First-principles data

## Ir8Ag5Rh (space group Amm2)
DFT (LDA) results
remark: doubtful: it includes the strain energy of another functional's geometry
energy of mixing from Ir4Rh3 and Ir4Ag3 in the I4/mmm structure: 64.97 meV/atom